First-principles data

(Bi0.6335Sb0.3665)2Te3 [R-3m, No. 166], randomly substituted solid solution | HSE06 | computed Eg bowing factor 0.14 eV